First-principles data

| crystal | space group | system | theory | remark | result |
|---|---|---|---|---|---|
| Nb4AuAlC2 | P-6m2, No. 187 | - | BEEF-vdW | doubtful: it includes the strain energy of another functional's geometry | formation energy -0.5 eV per atom |
| BaCaZn | C2/m, No. 12 | (010) facet, 6.7 Å thick layer | DFT (LDA) | - | density of states within about 0.2 eV of the Fermi energy 0.777 states/eV per atom |
| ordered In0.25Ga0.75 | I4/mmm, No. 139 | (100) facet, 4.1 Å thick layer | DFT-PBEsol | doubtful | work function Φ 4.1 eV |
| MnBiSe2Br | Pnma, No. 62 | (010) facet, 8.0 Å thick layer | HSEsol | not the ground state | calculated VBM–CBM gap 2.2 eV |
| Hf3RhCo2Al3 | P-62m, No. 189 | (10-10) facet, 11.9 Å thick layer | HSE12s | - | work function Φ 4.0 eV |
| AgCu2GaS4 | Pmn21 | neutral Cu vacancy, 32-atom cell, from the pure elements | DFT-PBEsol | - | defect formation enthalpy ΔHf 1.9 eV |
| Cd4ZnSSe4 | R3m, No. 160 | neutral cadmium vacancy defect (Vac_Cd) (site 4 of 4), 30-atom supercell | r2SCAN+rVV10 | doubtful: the moment doesn't fit the electron count, so bands are partly filled on this k-mesh | total magnetic moment per cell 1.059 Bohr magnetons; largest single-site spin moment (m_max) 0.432 Bohr magnetons |
| Ra2AuO3 | Immm, No. 71 | (001) facet, 6.7 Å thick layer | MGGAC | - | density of states within about 0.2 eV of the Fermi energy 0.071 states/eV per atom |